We ran PET-OMAD-S (machine-learned potential) on HfZr₃O₈ in I-42m and found that its atomic volume is 11 Å3/atom.
When a sheet of 2H-SnS2 in P-3m1 (2 layers) is calculated with PBE+D3(BJ), the cleaving energy is 0.3 J/m^2.
We ran GGA-PBEsol on the point defect B_Si (next to 1 Ge and 3 Si) in GeSi₃ in Cmcm (1 in 24) and found that its energy of substitution is 0.8 eV.
When the point defect V_Li (q = 0) (site 3 of 5) in Li₅CuCl₆ in P3m1 (36-atom cell) is calculated with vdW-DF, the total spin moment per cell is 1 μ_B and the largest local magnetic moment (spin contribution) is 0.230 μ_B.
When MgCdZn₂O₄ in P3m1 is calculated with GGA-PBE (remark: without LO-TO splitting), the highest Γ-point phonon frequency is 563 cm-1.
We ran PBE+D3(BJ) on the point defect P_Se (site 3 of 6) in HfSn₃S₂Se₆ in P3m1 (1 in 18) and found that its lattice parameter a is 3.768 Å, its lattice parameter c is 23.53 Å, its mean dopant-site bond length (CN = 3) is 2.568 Å and its volume change per atom is -1.852 %.
When a sheet of InS in P63/mmc (3 layers) is calculated with PBE+D3(BJ)+SOC, the electron affinity is 4.8 eV.
When the point defect Liᵢ (q = 0) in LiRh in P-6m2 (36-atom cell, Li-rich) is calculated with LDA (remark: doubtful: it includes the strain energy of another functional's geometry), the ΔE_f is 1.0 eV.
When MgHg₂ZnTe₄ in I-4 is calculated with LDA, the ρ is 6.591 g/cm^3, the avg. NN distance r_NN is 2.673 Å, the lattice parameter a is 6.305 Å, the lattice parameter c is 12.69 Å and the mean Hg–neighbor distance (4 nearest neighbors) is 2.795 Å.
When Zn₂HfSnO₆ in Cm is calculated with SevenNet-l3i5+D3(BJ) (machine-learned potential), the bulk modulus B is 120 GPa.
We ran r²SCAN on a freestanding sheet of Ta₂ZnS₄ in P-3m1 (1 layer) and found that its theoretical energy gap is 0.4 eV.
We ran GGA-PBE on Cd₄SSeTe₂ in Cm and found that its theoretical energy gap is 0.2 eV.
We ran GGA-PBEsol on the (010) surface of TaNb3AsP3 in Cm (6.7 Å film) and found that its avg. NN distance r_NN is 2.460 Å, its slab thickness between the outermost nuclei is 5.553 Å and its shortest interatomic distance is 2.391 Å.
We ran GGA-PBE on cristobalite-type boron phosphate and found that its theoretical widest gap in the density of states around E_F is 7.262 eV and its theoretical electronic gap between occupied and empty levels is 7.262 eV.
We ran r²SCAN on a (001)-oriented MoAl₁₂ surface in Im-3 (3.8 Å film) and found that its vacuum work function is 4.2 eV.
When a (11-20)-oriented GaAlP₂ surface in R3m (7.7 Å film) is calculated with HSE06@PBE, the VBM depth below vacuum is 6.0 eV.
When a (110)-oriented TiAuAg₂ surface in P4/mmm (9.5 Å film) is calculated with GGA-PBEsol, the specific surface energy is 1.1 J/m^2.
When the point defect Nᵢ (q = 0) in rutile-type zirconia in P4₂/mnm (24-atom cell) is calculated with GGA-PBE, the total spin moment per cell is 1 μ_B and the largest local magnetic moment (spin contribution) is 0.441 μ_B.
We ran LDA on the (001) surface of FeSiO3 in C2/c (7.5 Å film) and found that its magnetic moment per atom is 0.8 μB/atom.
When a (010)-oriented PdNiSi₂ surface in Pmc2₁ (11.7 Å film) is calculated with GGA-PBEsol, the specific surface energy is 2.0 J/m^2.
When a (100)-oriented dicopper antimonide surface in P4/nmm (8.1 Å film) is calculated with GGA-PBEsol (remark: doubtful: it includes the strain energy of another functional's geometry), the specific surface energy is 1.0 J/m^2.
We ran r²SCAN on AgSe₃ in Im-3m and found that its ρ is 6.759 g/cm^3, its avg. NN distance r_NN is 2.767 Å, its lattice parameter a is 5.533 Å and its mean Se–neighbor distance (6 nearest neighbors) is 2.767 Å.
We ran r²SCAN on LiLaIn₆ in P4/mmm and found that its atomic volume is 25 Å3/atom.
When InGaS₃ in R32 is calculated with PET-MAD-S 1.6 (machine-learned potential), the softest optical mode frequency at q = 0 (negative if unstable) is 63.99 cm-1.